Q: What does optB88-vdW//r2SCAN+rVV10 give for the reaction Cl* + MoF6 → F* + MoF5Cl on chlorinated (1̄11) surface of monoclinic HfO₂ with terminal and bridging Cl coverages of 2.3 and 6.9 nm⁻², respectively (1.31 nm² of surface per supercell) (remark: not checked against measurements; includes the strain of a crowded layer)?
A: The ΔE, separated reactants → adsorbed products is -0.48 eV, the ΔE, separated reactants → separated products is -0.03 eV and the ΔE_des (gaseous product) is 0.46 eV.